* V4AuCuC2 (P-6m2), point defect v_V^0 (site 2 of 2), 32-atom cell: r²SCAN mean outward NN displacement Δr around the defect 0.027 Å, max. displacement of host atoms 0.080 Å
* Mg3La4 (Cmmm), point defect V_La^0 (14-fold site), 28-atom cell: r²SCAN mean outward NN displacement Δr around the defect -1.559 Å, max. displacement of host atoms 1.559 Å